Crystal; System; Functional; Mean Bader net atomic charge on gallium [e]; Mean Bader net atomic charge on hafnium [e]; Mean Bader net atomic charge on zirconium [e]; Mean Bader net atomic charge on oxygen [e]
gallium-doped Hf0.5Zr0.5O2, antipolar orthorhombic phase (Pbca), 6.25% of cation sites doped, 1.56% of oxygen sites vacant as compensation; epitaxially strained to the (111) plane of the polar phase at +1% biaxial strain, in its own lowest-energy orientation, single Hf15Zr15Ga2O63 SQS; r2SCAN+rVV10; 2.00; 2.73; 2.68; -1.35